formula; symmetry; system; theory; remark; result
Cs3GaF6; P-1; -; HSE06+BSE; -; "exciton binding energy (lowest direct state) 1.719 eV; excitation energy of the lowest-lying bright excitonic state 7.120 eV; refractive index at 589 nm including excitonic effects 1.574"
Ca2OS; R-3m; -; HSE06+BSE; -; "exciton binding energy (lowest direct state) 0.463 eV; excitation energy of the lowest-lying bright excitonic state 3.680 eV; refractive index at 589 nm including excitonic effects 2.267"
CsRb2MgBr5; Immm; -; HSE06+BSE; -; "exciton binding energy (lowest direct state) 0.676 eV; refractive index at 589 nm including excitonic effects 1.825"
MgAgCl3; R-3; -; HSE06+BSE; -; "exciton binding energy (lowest direct state) 0.633 eV; excitation energy of the lowest-lying bright excitonic state 4.059 eV; refractive index at 589 nm including excitonic effects 1.948"
Rb2MgCdF6; Fm-3m; (001) biaxial strain, ε = +1.5%; HSE06+BSE; -; "exciton binding energy (lowest direct state) 1.666 eV; excitation energy of the lowest-lying bright excitonic state 6.052 eV; refractive index at 589 nm including excitonic effects 1.553"
Ca2LaNbO6; R3; -; HSE06+BSE; doubtful; "exciton binding energy (lowest direct state) 1.127 eV; excitation energy of the lowest-lying bright excitonic state 4.611 eV; refractive index at 589 nm including excitonic effects 2.140"
SiSSe; Ima2; +1% biaxial strain in the (010) plane; HSE06+BSE; -; "exciton binding energy (lowest direct state) 1.090 eV; refractive index at 589 nm including excitonic effects 2.244"
LuSeO3F; P21/m; with the lattice vectors of InSeO3F; HSE06+BSE; doubtful; "exciton binding energy (lowest direct state) 1.166 eV; excitation energy of the lowest-lying bright excitonic state 4.212 eV; refractive index at 589 nm including excitonic effects 1.851"